Calculated properties

Calculations on the acetic acid attack in water that cleaves the Si–O bond of a SiF3-OSi(OH)3 cluster used to model SiO2 (extra explicit waters: 3, etchant: 1 M, mechanism: associative, path: alternative to the lowest found) with LC-ωPBE-D3(BJ)/SMD//B3LYP-D4 (remark: this method missed its lab check) yield a Gibbs energy barrier at 25 °C (largest rise from the reactants or any minimum reached first) of 58.4 kJ/mol.
Calculations on Ti on Hf's site in a stack of amorphous HfO2 and amorphous SiO2 between TiN(001) electrodes with 1.7 more O per nm² (11.4 Å from the electrode's outer plane at interface 1 (with the amorphous HfO2) and 0.8 Å from the boundary between the oxides, in the amorphous HfO2, at a site bonded to 6 O, 8.6×10¹³ per cm²) with HSE06 (remark: one site in one model; includes a wider rearrangement of the stack; a hybrid's energy for a metal is a doubtful reference; not checked against measurements) yield a formation energy at the electrode's Fermi level (against hcp Ti and hcp Hf) of 0.03 eV.
Calculations on Pd on C's site in C in Fd-3m (net spin 3 μB at charge -1 and 2 μB at charge -2) with HSE06 (remark: such values missed their lab check) yield an emission width at 0 K (hole capture at charge -2) of 0.20 eV.
With transition-state theory on RPBE//r²SCAN+rVV10, we obtain for the reaction Ga(CH3)3(g) → Ga(CH3)2* + CH3* (dissociative adsorption) at two atoms of one trimer (bare As and bare As) on bare (111)B face of InAs reconstructed with 2×2 periodicity (lateral cell area of 1.92 nm²) (remark: r2SCAN+rVV10 missed its lab check on barriers) a log10 of the rate of crossing the barrier in s⁻¹ (from the gas at 1 Torr, per free site, 400 °C) of -14.4, a log10 of the rate of crossing the barrier in s⁻¹ (from the gas at 1 Torr, per free site, 550 °C) of -11.7 and a log10 of the rate of crossing the barrier in s⁻¹ (from the gas at 1 Torr, per free site, 700 °C) of -9.8.
With ωB97X-D3(BJ), we obtain for the gas-phase ligand-exchange reaction RuH(O)F3 + SiH4 → RuH2(O)F2 + SiH3F (remark: a species has a lower, rearranged form) an activation entropy at 298 K and 1 bar (from separated reactants, singlet path) of -149.0 J/(mol K) and a zero-point contribution to the activation enthalpy (from separated reactants, singlet path) of 5.8 kJ/mol.
With HISS, we obtain for interstitial-type O defect near the boundary of non-crystalline HfO2 on non-crystalline InGaZnO4 (a-HfO2 at 3.8 Å from interface 1, charge state +2: 3 Hf, charge state -2: 1 Ga + 2 Hf + 1 In) (remark: one site in one model; the defect moves or rebonds away from this site; the same calculation in HSE06 missed its lab check) an effective correlation energy U (charge 0) of 1.76 eV.
Calculations on Rh vacancy (V_Rh) diffusion in rhodium monosilicide (RhSi) in Pnma (self-diffusion, lattice parameters ordered b < a < c) with PBEsol on r²SCAN geometries (remark: not checked against measurements; activation energies built on it missed their lab check) yield a migration barrier (within the (001) plane) of 2.85 eV and a upper bound on the migration barrier (in all three dimensions) of 3.37 eV.
Calculations on one triplet O2 molecule in amorphous Sc2O3 with PBE0-D3(BJ) on r²SCAN+rVV10 geometries (remark: not checked against measurements; a learned potential made the glass; the search can miss sites where the gas takes an electron or reacts; in some cells the gas is partly an ion, which semilocal DFT favours, or some of the gas's spin passes to the glass) yield a solution energy at the lowest site (from the free gas, negative if bound, median over 5 cells) of 1.90 eV.
Calculations on C on O's site with added H (charge +7; 2.9 Å into the amorphous InGa3Zn2O8 from the interface; nearest its centre are O at 0.9 Å, C at 1.5 Å and H at 1.5 Å) in a stack of amorphous HfO2 film on amorphous InGa3Zn2O8 with PBEsol on HSE06 geometries (remark: atoms' shifts narrowly missed their lab check; one small model of the interface; includes a wider rearrangement of the stack; an unsure alignment; atoms move off their sites) yield an initial-state O 1s binding-energy shift caused by the defect (one atom 4.3 Å from the defect's centre, the lower in value of 2 sorts there) of 0.19 eV, an initial-state O 1s binding-energy shift caused by the defect (one atom 4.3 Å from the defect's centre, the higher in value of 2 sorts there) of 0.39 eV, an initial-state In 3d binding-energy shift caused by the defect (one atom 4.4 Å from the defect's centre) of 0.65 eV, an initial-state Ga 2p binding-energy shift caused by the defect (one atom 4.5 Å from the defect's centre) of 0.35 eV and an initial-state Zn 2p binding-energy shift caused by the defect (one atom 4.5 Å from the defect's centre) of 0.79 eV.
Calculations on the reaction SiH3N(CH3)2* → N(CH3)2* + SiH3* on Si-terminated NiSi2(111) precovered with 15.6 Ni per nm² (1.15 nm² cell) with r²SCAN+rVV10//rev-vdW-DF2 (remark: the same calculation in rev-vdW-DF2 missed its lab check on clean surfaces' barriers) yield an activation barrier from the adsorbed reactant of 1.21 eV and an energy of the transition state relative to the gas-phase reactant of -1.58 eV.
Calculations on those unreacted Si-H bonds that were held in place (5 per cell) around the step Si-H* + CoCp2 → Si-C5H5* + CoH(C5H5) on dimerized Si(100) slab (2×1 reconstruction, one terminal H per dimer atom) (A_cell = 1.2 nm²) with finite-field PBEsol (remark: not checked against measurements; the product may have lower forms; each bond is taken as a local mode) yield a summed infrared intensity of their stretches (after the step, field normal to the surface) of 60 km/mol.
Calculations on an O atom (bonded to 3 In and 1 Zn; 3.12 Å from the defect) at interstitial H (charge -1; as H on metal; nearest metals Zn at 1.8 Å, In at 2.0 Å, In at 3.3 Å, In at 3.3 Å and In at 3.4 Å) in amorphous In-Zn oxide (In:Zn = 5:1) with r2SCAN (remark: not checked against measurements; a learned potential made the glass; usually not the lowest form at this charge; without the cell's charged background, about 0.2 eV higher per unit of positive charge; with the core hole its sign may differ) yield an initial-state O 1s binding-energy shift (relative to its element's mean in the defect-free film) of 0.25 eV and an initial-state O 1s binding-energy shift (relative to the same atom without the defect) of -0.19 eV.
Calculations on the Si_Ge–Y_Ge pair in alpha-quartz germanium(IV) oxide (charge -1, atom: O with 1 Si at 1.58 Å and 1 Y at 2.10 Å, 1.6 Å from the defect) with PBEsol ΔSCF on r²SCAN geometries (remark: such values missed their lab check) yield a core-level O 1s binding-energy shift (relative to the perfect crystal) of -2.13 eV.
Calculations on an ordered monolayer of the thiol C6H6S (R-SH → RS* + ½ H2, R = phenyl) on bare RuAl(110) with rev-vdW-DF2 (remark: not checked against measurements; r2SCAN+rVV10's magnetism here may be an artefact; a small difference, which magnifies errors; at one density or more, a ring has leant over, and binds through its carbons) yield a reaction energy per added molecule (on going from 3.19 to 3.99 per nm², negative if favourable) of -1.4 eV.
Calculations on an N atom (bonded to 2 C and In, and to Ga of the surface; one of 2 alike) of intact adsorbed In(NMe2)3 on InGaZnO4 (amorphous, 6.9 surface OH per nm²) (θ = 0.86 nm⁻²) with r²SCAN ΔSCF on r²SCAN+rVV10 geometries (remark: not checked against measurements; one small patch, and a learned potential made the glass; the surface is metastable, as it has a lower form) yield a core-level N 1s binding-energy shift (relative to N bonded to 2 C and In in gaseous In(NMe2)3) of 0.67 eV, an initial-state part of the N 1s shift (relative to N bonded to 2 C and In in gaseous In(NMe2)3) of 1.62 eV and a final-state (screening) part of the N 1s shift (relative to N bonded to 2 C and In in gaseous In(NMe2)3) of -0.95 eV.
Calculations on Cl out-diffusion at Al-terminated Al3Ta(110) (1.4 Cl·nm⁻², most stable 2.15–5 Å subsurface site → most stable surface site) with rev-vdW-DF2 (remark: not checked against measurements; metastable, as a structure with a displaced host atom lies over 1 eV lower; the saddle leads to a state with a displaced host atom; not the effective barrier, as the route passes a lower minimum that would trap the atom) yield an energy of the saddle point relative to the starting site (without zero-point energy) of 0.10 eV.
With r2SCAN, we obtain for a Ga atom (bonded to 4 O; 3.95 Å from the defect) at an O vacancy with two H 3.6 and 3.9 Å away (charge +2; as one H on metal and a hydroxyl; the missing O was bonded to 1 In and 3 Zn; the metals nearest to the vacant site are Zn at 1.7 Å, Zn at 2.2 Å, Zn at 2.2 Å, In at 2.5 Å and Zn at 3.0 Å) in a-InGaZnO (In:Ga:Zn = 2:1:3) (remark: such values missed their lab check; a learned potential made the glass) a quadrupole coupling C_Q of ⁷¹Ga of 20.0 MHz and a field-gradient asymmetry η of 0.47.
Calculations on an intermediate in the gas-phase formation of RhH(GeH3)Cl(PF3) from RhCl(PF3) and GeH4 via oxidative addition (total spin 1, having the pre-existing bonds as well as the new ones) with PW6B95-D3(BJ)//ωB97X-D3(BJ) (remark: not checked against measurements) yield an enthalpy at 298 K relative to the separated reactants of -57.1 kJ/mol.
With DD-PBE0 on HSE06 geometries, we obtain for the Ga_Si–K_i pair in alpha-quartz silicon(IV) oxide (defect charge +1, electron spin 1/2, point symmetry ~C1) (remark: HSE06, which gave the structure, may spread the hole too far) a net spin on all the Ga atoms of -0.01 electrons, a net spin on all the K atoms of 0.00 electrons, a net spin on all the O atoms of 1.02 electrons and a net spin on all the Si atoms of -0.01 electrons.
With ωB97M-V//ωB97X-D3(BJ), we obtain for the gas-phase dissociative ionization e⁻ + AsMe2(OiPr) → AsMe(OiPr)⁺ + CH3 + 2 e⁻ (remark: not checked against measurements) a thermochemical threshold energy at 0 K of 9.78 eV.
With PBEsol ΔSCF on r²SCAN+rVV10 geometries, we obtain for an F atom (in C2HF3O2; bonded to C; one of 3 alike) of reacted CF3COOH (inserted into a surface Si-N bond) on amorphous Si2N2O with 1.7 NH2, 3.4 OH and 3.4 NH per nm² (coverage 0.85 per nm²) (remark: its lab check passed, but had no case like this; one small patch, and a learned potential made the glass; the surface is metastable, as it has a lower form; other products may be lower) a core-level F 1s binding energy (from the vacuum level of the adsorbate-free surface, calibrated to one measured line) of 693.09 eV.
With r²SCAN on HSE06 geometries, we obtain for the Ag_Zn–V_Zn pair in wurtzite zinc monoxide (charge 0, spin 1/2, about Cs symmetry, nucleus: Ag with 4 O at 1.89 to 2.29 Å, part of the defect, 4.58 Å from the atom with the most spin) a net spin on the atom (in its Voronoi cell) of 0.000 electrons.
With r²SCAN on HSE06 geometries, we obtain for Al on Zr's site next to Cl on O's site in monoclinic ZrO2 in P21/c (charge +1, spin 1/2, on the O site with 3 Zr at a mean 2.09 Å, about C1 symmetry, nucleus: O with 1 Al at 1.97 Å and 3 Zr at 2.18 to 2.60 Å, 2.65 Å from the atom with the most spin) (remark: this charge is never the stable one) a net spin on the atom (in its Voronoi cell) of 0.061 electrons.
Calculations on the aqueous cleavage of the Si-O bond of Si(OH)3-OC2H5 (a cluster model of deposited SiO2) by HF (plus 3 explicit H2O, etchant conc. 1 M, proceeding associatively) with DLPNO-CCSD(T)/CBS//B3LYP-D4 plus ωB97M-V/SMD solvation (remark: this method missed its lab check) yield a Gibbs energy barrier at 25 °C (largest rise from the reactants or any minimum reached first) of 73.8 kJ/mol and a log10 of the Eyring rate per bond in s⁻¹ (25 °C, 1 mol/L of etchant) of -0.1.
With binary-encounter-Bethe (BEB) theory on G0W0 levels//ωB97X-D3(BJ), we obtain for gaseous GaH (name: gallium monohydride) (remark: not checked against measurements) an electron energy at the peak of the ionization cross section of 58 eV.
Calculations on three-step thermal ALD of MoSi2 (Mo(CO)6 pulse, then Si2Cl6 pulse, then H2 pulse) on Si-terminated hexagonal MoSi2(10-11) (doses: 10 Pa for 2 s then 100 Pa for 10 s then 100 Pa for 10 s, with 5 s purges) with a mean-field microkinetic model on optB88-vdW//rev-vdW-DF2 (worse than guessing on published processes) (remark: this model missed its lab check; the model has no sink for the precursor's carbon, so any that stays limits growth; no growth of MoSi2; that may be false, as this functional puts deposition too far uphill) yield a net Mo growth per cycle (400 °C) of 0.00 atoms/nm² and a net Si growth per cycle (400 °C) of 0.00 atoms/nm².
With r²SCAN+rVV10//rev-vdW-DF2, we obtain for CH3OH adsorbed on Ir(111) precovered with 1.9 hfac per nm² (1.61 nm² cell, hfac: hexafluoroacetylacetonate) (remark: the same calculation in rev-vdW-DF2 missed its lab check on clean surfaces) an adsorption energy (negative if bound) of -1.23 eV.
Calculations on Ni substituting for Al at the coincidence interface of Al3Sc(111) with two sheets of graphene (one solute atom per 0.87 nm², matched at 3:16 surface cells, rotated by 30°, graphene strained by 1.8% and 1.8%) with r²SCAN+rVV10 (remark: not checked against measurements; an idealized interface, with no sites tried inside the graphene) yield a free-surface segregation energy from a substitutional site in bulk Al3Sc (negative if bound) (solute on the Al3Sc fracture surface) of 0.57 eV.
Calculations on the reaction Al(Me-amd)Cl* → Al(Me-amd)* + Cl* on Al/Cu-terminated η2-CuAl(001) (axes b < c < a) (Me-amd: N,N'-dimethylacetamidinate) with RPBE//rev-vdW-DF2 (remark: this method puts whole depositions too far uphill) yield a reaction energy (each species adsorbed separately) of 0.86 eV.
Calculations on Cu/Zn(0001) (single adatom, B step, triangular microfacet) with transition-state theory on PBEsol with r²SCAN+rVV10's prefactor (remark: the same calculation in r2SCAN+rVV10 missed its lab check on barriers) yield a rate per path of hopping along the step's foot (25 °C) of 2.6e+06 s⁻¹, a rate per path of hopping along the step's foot (100 °C) of 4.3e+07 s⁻¹, a rate per path of hopping along the step's foot (250 °C) of 1.1e+09 s⁻¹ and a rate per path of hopping along the step's foot (400 °C) of 6.2e+09 s⁻¹.
With r²SCAN+rVV10 on rescaled r²SCAN geometries, we obtain for interstitial Cl in Ta2C in P-3m1 (another low site, Cl takes a site of C and pushes that atom out, Cl next to 6 Ta, host C displaced off the lattice sites, 0.01 Å from the nearest ideal C site) (remark: not checked against measurements; the lowest interstitial has a host atom off its site, which may take a high barrier to reach) a relative energy (above r2SCAN's most stable site, which has Cl next to 6 Ta, host C displaced off the lattice sites; without zero-point energy) of 0.03 eV.
With r2SCAN, we obtain for an O atom (bonded to 2 In and 2 Ga; 3.35 Å from the defect) at an O vacancy (charge +2; the missing O was bonded to 2 Ga and 1 Zn; nearest metals Ga at 1.9 Å, Zn at 2.1 Å, Ga at 2.6 Å, Ga at 3.2 Å and Zn at 3.3 Å) in a-InGaZnO (In:Ga:Zn = 1:3:2) (remark: such values missed their lab check; a learned potential made the glass) a quadrupole coupling C_Q of ¹⁷O of 3.43 MHz and a field-gradient asymmetry η of 0.23.